Calculations on an isolated Co atom dissolved in a-SiOₓ of composition x = 1.75 (most stable site in each amorphous cell, cell-averaged) with PBEsol on r2SCAN geometries (remark: not checked against measurements; the glass is a bond-switching model) yield a (2+/1+) defect level above the top of the valence band of 0.16 eV and a (1+/0) defect level above the top of the valence band of 1.11 eV. Calculations on interstitial Mg in rhombohedral Bi2Se3 (R-3m) with DD-RSH-CAM + a hydrogenic model with r2SCAN's band mass (remark: a lower state may be missing; spin-orbit coupling matters here, and is left out; this method missed its lab check) yield a (2+/1+) defect level above the top of the valence band of 0.75 eV, a (2+/1+) defect level below the bottom of the conduction band of 0.00 eV, a (1+/0) defect level above the top of the valence band of 0.75 eV and a (1+/0) defect level below the bottom of the conduction band of 0.00 eV. With HSE06, we obtain for Au_{Ge} in hexagonal GeO2 (remark: spin-orbit coupling matters here, and is left out; less sure for a partly filled d or f shell; a charge may not be stable; the host's gap may be too narrow) a (1+/0) defect level above the top of the valence band of 1.84 eV, a (1+/0) defect level below the bottom of the conduction band of 3.74 eV, a (1-/2-) defect level above the top of the valence band of 5.12 eV, a (1-/2-) defect level below the bottom of the conduction band of 0.47 eV, a (2-/3-) defect level above the top of the valence band of 5.13 eV and a (2-/3-) defect level below the bottom of the conduction band of 0.45 eV. With HSE06, we obtain for Ga on Zn's site next to a vacancy of Zn in wurtzite ZnO (P63mc) (net spin 1 μB at charge 0 and 0 μB at charge -1) a (0/1-) defect level above the top of the valence band of 0.80 eV and a (0/1-) defect level below the bottom of the conduction band of 1.74 eV.